Simulation summary

| Crystal | Case | Method | Remark | Result |
|---|---|---|---|---|
| low-density a-InGaZnO4 (ρ = 5.24 g/cm³) | O atom (bonded to 3 In and 1 Ga at 1.91 to 2.51 Å), pristine, quenched model 2 | LAK on r2SCAN geometries | such values missed their lab check; a learned potential made the glass | ¹⁷O quadrupole coupling C_Q (eQV_zz/h) 3.22 MHz |
| a-InGaZnO (In:Ga:Zn = 4:2:3) | O atom (bonded to 2 In and 2 Zn; 3.04 Å from the defect) at an O vacancy holding one H (charge +1; as H on metal; the missing O was bonded to 3 In and 1 Zn; nearest metals In at 2.1 Å, In at 2.3 Å, Zn at 2.4 Å, In at 2.7 Å and Zn at 3.1 Å) | r²SCAN | such values missed their lab check; a learned potential made the glass | ¹⁷O quadrupole coupling C_Q (eQV_zz/h) 2.48 MHz; η (EFG) 0.07 |
| amorphous In-Ga-Zn oxide (In:Ga:Zn = 2:1:1) | O atom (bonded to 1 In and 2 Zn; 3.96 Å from the defect) at an O vacancy (charge +2; the missing O was bonded to 2 In, 1 Ga and 1 Zn; nearest metals Zn at 2.2 Å, Ga at 2.4 Å, In at 2.4 Å, In at 2.6 Å and Zn at 3.5 Å) | r²SCAN | such values missed their lab check; a learned potential made the glass; the sign means little, as η is near 1 | ¹⁷O quadrupole coupling C_Q (eQV_zz/h) 4.60 MHz; η (EFG) 0.95 |
| a-InGaZnO (In:Ga:Zn = 2:1:2) | O atom (bonded to 1 In, 1 Ga and 1 Zn; 3.28 Å from the defect) at an O vacancy holding one H (charge +1; as H on metal; the missing O was bonded to 3 In and 1 Ga; nearest metals Ga at 1.8 Å, In at 2.4 Å, In at 2.5 Å, In at 2.5 Å and Ga at 3.6 Å) | HSE06 on r2SCAN geometries | such values missed their lab check; a learned potential made the glass | ¹⁷O quadrupole coupling C_Q (eQV_zz/h) 4.64 MHz |
| a-InGaZnO (In:Ga:Zn = 10:1:1) | O atom (bonded to 3 In; 2.99 Å from the defect) at interstitial H (charge -1; as a hydroxyl; nearest metals In at 2.6 Å, In at 2.6 Å, In at 2.8 Å, In at 2.9 Å and In at 3.0 Å) | r²SCAN | such values missed their lab check; a learned potential made the glass; it may ionize in a larger cell; metals trap two of the electrons, and in HSE06 such forms are almost never as stable as charge +1; includes a lasting rearrangement of the glass | ¹⁷O quadrupole coupling C_Q (eQV_zz/h) 4.16 MHz; η (EFG) 0.82 |